DFT results

When a vacuum-separated ZrO2 (111) slab containing 2 cation layers and constructed from the monoclinic structure (space group P21/c) (with 4 × (O replaced by 2 F) on each face per 49 Å² cell) is calculated with r²SCAN+rVV10 (remark: not checked against measurements), the mean bond length of F bound to 1 cation (at the surface) is 1.92 Å, the mean Bader charge of F bound to 1 cation (at the surface) is -0.67 e, the mean bond length of F bound to 2 cations (at the surface) is 2.10 Å, the mean Bader charge of F bound to 2 cations (at the surface) is -0.74 e, the mean bond length of F bound to 3 cations (at the surface) is 2.21 Å and the mean Bader charge of F bound to 3 cations (at the surface) is -0.78 e.
We ran PBEsol on Cl on S's site next to interstitial H in 2H-MoS2 (P63/mmc) (2H polytype, at the measured lattice, charge 0, Cs symmetry, local vibrational mode: the 2nd highest of 5, a bend or wag of H across its bonds to Mo and Cl) and found that its harmonic wavenumber is 712 cm-1.
We ran transition-state theory on optB88-vdW//r²SCAN+rVV10 (no better than guessing on published processes) on the initial uptake of MoCl5 after the inhibitor 3-hexyne (100 Pa; a layer with a one-molecule gap in each cell wherever it stays) on bare Ru(0001) versus amorphous SiO2 with 4.1 OH per nm² (precursor at 10 Pa) (remark: r2SCAN+rVV10 missed its lab check on sticking probabilities; first steps on ideal surfaces, not a film's selectivity; one patch of a glass that a learned potential made; the slab has a lower form; this approach missed its lab check on selectivity; uptake on Ru(0001) may be too high; uptake on SiO2 may be too low) and found that its log10 of the uptake rate on Ru(0001) over that on SiO2 (250 °C) is 0.0, its log10 of the uptake rate on Ru(0001) over that on SiO2 (400 °C) is 0.4 and its log10 of the uptake rate on Ru(0001) over that on SiO2 (550 °C) is 1.0.
We ran RPBE on Ag3 cluster on Co(0001) (unreacted with the surface) (remark: the same calculation in r2SCAN+rVV10 missed its lab check) and found that its energy of the heaped or upright form less the flat-lying form is 0.68 eV.
We ran r²SCAN on HSE06 geometries on B on Si's site in Si2N2O (Cmc21) (charge +1, spin 1, about C1 symmetry, nucleus: B with 1 O at 1.42 Å and 3 N at 1.53 to 1.65 Å, part of the defect, 1.63 Å from the atom with the most spin) (remark: in a test radical the isotropic part was over 25% off the all-electron value) and found that its isotropic ¹¹B hyperfine coupling a is -16.8 MHz and its axial ¹¹B hyperfine coupling b (A∥ = a + 2b) is 0.68 MHz.
When a Ru-for-Al substitution in α-Al2O3 (R-3c) (in its lowest form at each charge) is calculated with HSE06 (remark: the supercell may bias an open shell's anisotropy; not checked against measurements), the slope of the formation energy with tensile biaxial strain in the (001) plane (charge +1, Fermi level at the valence band top) is -65 meV/%, the slope of the formation energy with tensile strain under uniaxial stress along [100] (charge +1, Fermi level at the valence band top, minimum over orientations) is -32 meV/% and the slope of the formation energy with tensile strain under uniaxial stress along [100] (charge +1, Fermi level at the valence band top, maximum over orientations) is -6 meV/%.
We ran harmonic transition-state theory on RPBE//rev-vdW-DF2 on the step SiCl2N(C(CH3)(NCH(CH3)2))(CH(CH3)2)(ad) → SiClN(C(CH3)(NCH(CH3)2))(CH(CH3)2)(ad) + Cl(ad) at the Ni-terminated (100) face of δ-phase Ni2Si (axis convention b < a < c) (remark: the barrier may be too low, as DFT didn't follow the whole path) and found that its log10 of the forward rate constant in s⁻¹ (200 °C) is 10.6, its log10 of the forward rate constant in s⁻¹ (300 °C) is 11.0, its log10 of the forward rate constant in s⁻¹ (400 °C) is 11.3 and its log10 of the backward rate constant in s⁻¹ (300 °C, per site at unit coverages) is 6.4.
When one H sitting in an O vacancy of amorphous In-Ga oxide having In:Ga = 1:2 (mean over sites) is calculated with HSE06 (relaxed in HSE06) (remark: a learned potential made the glass; not checked against measurements; leaves out levels buried in the valence band, so may be too shallow; some of its traps are shallow in r2SCAN, and may ionise in a larger cell), the filled Kohn-Sham defect level relative to the conduction band minimum (charge -1) is -1.23 eV.
When the Σ53 (6-41)[11-2] symmetric tilt grain boundary in fcc Cu is calculated with r2SCAN (remark: may depend on the cell's size), the radius of the largest interstitial hole, to the nearest nucleus is 1.82 Å.
When Ru(cyclo[CH2CHCHCHCHCH])(C6H6) adsorbed on Al-terminated RuAl(100) is calculated with rev-vdW-DF2 (remark: some starts fell apart, so it may be short-lived), the net Bader charge on the adsorbate is -2.60 e, the work function change on adsorption (one adsorbate per 1.61 nm²) is 0.17 eV and the highest harmonic wavenumber of the adsorbate is 3101 cm-1.
We ran RPBE on r²SCAN+rVV10 geometries on a zero-bias (short-circuit) FE-HfO2(001) (Pca2_1) capacitor with two NiO2-terminated LaNiO3(001) contacts (8 cation planes thick, cubic perovskite LaNiO3 strained to fit the film, abrupt single-domain model, polarization counted from cubic fluorite) (remark: not checked against measurements; the electrode is strained by up to 6.6%; an electrode reconstructed; a band edge is near the Fermi level in r2SCAN+rVV10, so carriers may spill into the film) and found that its out-of-plane electric field in the film (negative if it opposes the polarization) is -1.4 MV/cm.
We ran PBEsol on HSE06 geometries on the model's 2 Ge atoms bonded to two Si, one Ge and one H in the Si0.75Ge0.25 in a stack of SiO2 on strain-relaxed Si0.75Ge0.25(001) (remark: atoms' shifts narrowly missed their lab check; one small model of the interface; the alloy is an ordered stand-in) and found that its mean initial-state Ge 2p binding-energy shift (relative to the mean line inside the Si0.75Ge0.25) is -0.16 eV, its lowest initial-state Ge 2p binding-energy shift (relative to the mean line inside the Si0.75Ge0.25) is -0.31 eV and its highest initial-state Ge 2p binding-energy shift (relative to the mean line inside the Si0.75Ge0.25) is -0.02 eV.
When gadolinium-doped wurtzite AlN (16.7% of cation sites) ((0001) film at -2% biaxial strain, one quasi-random Al40Gd8N48 cell) is calculated with r²SCAN+rVV10, the mean Bader charge of Al is 2.49 e, the mean Bader charge of Gd is 1.86 e and the mean Bader charge of N is -2.39 e.
We ran r²SCAN+rVV10 on (1-ethyl-1,4-cyclohexadiene)(ethylbenzene)ruthenium adsorbed on a full inhibitor layer of bis(dimethylamino)dimethylsilane (bound by SiMe2(NMe2)2 → SiC6H17N2* + ½ H2; 1.9 per nm²), less one molecule per cell, on clean Ru(0001) surface (1.57 nm² cell) and found that its shortest distance from the molecule's C to the surface's Ru is 2.20 Å, its height of the precursor's Ru above the undisturbed layer's top heavy atom is -0.7 Å and its net Bader charge of the adsorbed molecule is -0.63 e.
We ran LAK on r²SCAN geometries on an In atom (bonded to 6 O at 2.06 to 2.31 Å) in amorphous indium gallium zinc oxide with an atomic ratio of In:Ga:Zn = 2:3:1 (defect-free, quenched sample 2) (remark: such values missed their lab check, which had only other elements; a learned potential made the glass; the sign means little, as η is near 1) and found that its quadrupole coupling C_Q of ¹¹⁵In is 200 MHz.
When a pair made of a P-for-Si substitution and a C-for-N substitution in beta-Si3N4 (P6_3/m) (in its lowest form at each charge) is calculated with DD-r²SCAN (remark: the supercell may bias an open shell's anisotropy; not checked against measurements), the slope of the formation energy with tensile biaxial strain in the (001) plane (charge +1, Fermi level at the valence band top) is -123 meV/%, the slope of the formation energy with tensile strain under uniaxial stress along [100] (charge +1, Fermi level at the valence band top, minimum over orientations) is -51 meV/% and the slope of the formation energy with tensile strain under uniaxial stress along [100] (charge +1, Fermi level at the valence band top, maximum over orientations) is -27 meV/%.
When the initial uptake of GeH4 with no inhibitor on Si(110), with one H on each top Si atom versus amorphous SiO2 with 4.1 OH per nm² (precursor at 10 Pa) is calculated with transition-state theory on rev-vdW-DF2//r²SCAN+rVV10 (no better than guessing on published processes) (remark: this method missed its lab check on sticking probabilities; first steps on ideal surfaces, not a film's selectivity; one patch of a glass that a learned potential made; the reference surface relaxed to a lower form; the slab has a lower form; this approach missed its lab check on selectivity; uptake on H-terminated Si(110) may be too high), the log10 of the uptake rate on H-terminated Si(110) over that on SiO2 (400 °C) is -4.2, the log10 of the uptake rate on H-terminated Si(110) over that on SiO2 (500 °C) is -3.5 and the log10 of the uptake rate on H-terminated Si(110) over that on SiO2 (600 °C) is -3.0.
When a Zn atom (bonded to 4 O; 2.56 Å from the defect) at interstitial H (charge -1; as a hydroxyl; nearest metals In at 2.4 Å, Zn at 2.5 Å, Zn at 2.6 Å, Zn at 2.8 Å and Zn at 2.9 Å) in amorphous In-Zn-O with In:Zn = 1:3 is calculated with HSE06 on r²SCAN geometries (remark: such values missed their lab check; a learned potential made the glass; it may ionize in a larger cell; metals trap two of the electrons, and in HSE06 such forms are almost never as stable as charge +1; includes a lasting rearrangement of the glass), the quadrupole coupling C_Q of ⁶⁷Zn is 21.9 MHz.
When an O atom (bonded to 3 In and 1 Zn; 3.66 Å from the defect) at interstitial H (charge +1; as a hydroxyl; nearest metals In at 2.6 Å, Ga at 2.6 Å, In at 2.7 Å, Ga at 2.8 Å and In at 2.8 Å) in amorphous indium gallium zinc oxide with an atomic ratio of In:Ga:Zn = 2:1:1 is calculated with LAK on r²SCAN geometries (remark: such values missed their lab check; a learned potential made the glass), the quadrupole coupling C_Q of ¹⁷O is 2.01 MHz.
When the band of the symmetric B-H stretch of BH2 bonded to two Si (one mode per cell) at the reacting site after the step B2H6(g) → BH3* + BH3(g) (at the two atoms of one dimer (bare Si and bare Si)) on otherwise hydrogen-saturated 2×1 silicon (001) surface (2.4 nm² cell) is calculated with PBEsol (remark: not checked against measurements; the product may have lower forms; rough, from few k-points), the infrared intensity (per cell, summed over both in-plane directions) is 0.9 km/mol.
When a neutral C atom on Si's site in hydrogen-passivated silicon (001) 2×1 surface at +3.0% strain parallel to the surface (2.51 nm² cell) is calculated with r²SCAN+rVV10 (remark: this method missed its lab check), the segregation energy from the ninth atomic layer to the sixth atomic layer (negative if favourable) is -0.03 eV.
We ran r²SCAN+rVV10 on polar orthorhombic (Pca21) HfO2 with Sc on 6.25% of the cation sites and F on 3.12% of the anion sites (stress-free, one quasi-random Hf30Sc2O62F2 cell) (remark: not checked against measurements) and found that its calculated band gap (counting any defect levels) is 4.88 eV.
When an O atom (in Cl3H2HfO3Zr; bonded to Zr and Hf) of the adsorbed product of the step Hf-O-H* + ZrCl4 → Hf-O-ZrCl3* + HCl (earlier: HfCl4 binds at O-H and loses Cl as HCl, then H2O replaces the grafted group's Cl with OH, releasing HCl (three times)) on α-cristobalite SiO2 (101) with silanol number αOH = 4.9 nm⁻² (single silanols) (coverage 0.61 per nm²) is calculated with r²SCAN ΔSCF on r²SCAN+rVV10 geometries (remark: not checked against measurements; the product may have lower forms), the core-level O 1s binding-energy shift (relative to O bonded to 2 H in gaseous H2O) is -3.47 eV, the initial-state part of the O 1s shift (relative to O bonded to 2 H in gaseous H2O) is 0.25 eV and the final-state (screening) part of the O 1s shift (relative to O bonded to 2 H in gaseous H2O) is -3.72 eV.
When the reaction Si-O + HF → Si-F + H-O of one molecule with one Si-O bond in non-crystalline Si4O5N2 (at one 1.62 Å bond picked as typical, with the attacked Si bonded to 4 O, and the leaving O to 2 Si at an angle of 131° to the bond) is calculated with r²SCAN on r²SCAN+rVV10 geometries (remark: the same calculation in r2SCAN+rVV10 missed its lab check on reaction energies; a learned potential made the glass), the reaction energy (from the free gas and the empty glass, negative if favourable) is 0.35 eV.